Simulation summary

SiO2 with an underlying Si3N4 layer, added Br atom (bonded to 1 Si at 2.20 Å; 3.1 Å into the amorphous Si3N4 from the interface) at a Si dangling bond (backed by three N) with added Br (charge 0; 2.6 Å into the amorphous Si3N4 from the interface) in a stack by HSE06 (remark: one small model of the interface) => ground-state intrinsic atomic orbital (IAO) charge on the bromine atom -0.19 e